Computed values

Calculations on the etch step (*O)3Si(OSi(CH3)3) + HF(g) + HF(g) → (*O)3SiF + HF(g) + Si(CH3)3(OH)(g) (HF replacing OSi(CH3)3, with a second HF as the proton's relay) on amorphous SiO2 with 2.1 OSiMe3 and 2.1 OH per nm² (at the Si that starts bonded to O at 1.59, O at 1.61, O at 1.65 and O at 1.65 Å, whose 1.59 Å bond breaks, 1.45 nm² cell) with HSE06-D3(BJ)//r2SCAN+rVV10 (remark: one patch of a glass that a learned potential made; one site of one small amorphous model; the product has a lower form) yield a computed gap of the thin slab with its surface states (after the step, with any gaseous product gone) of 6.50 eV, a highest occupied level of the slab (after the step, with any gaseous product gone, relative to vacuum) of -7.88 eV and a lowest unoccupied level of the slab (after the step, with any gaseous product gone, relative to vacuum) of -1.38 eV.